Computed values

According to HSE06 on r²SCAN geometries, an O atom (bonded to 2 In and 1 Ga; 3.32 Å from the defect) at interstitial H (charge +1; as a hydroxyl; nearest metals In at 2.4 Å, In at 2.6 Å, Ga at 2.9 Å, In at 3.0 Å and Ga at 3.1 Å) in InGaZnO₄ in the amorphous state (remark: such values missed their lab check; a learned potential made the glass) has a C_Q(¹⁷O) of 4.86 MHz.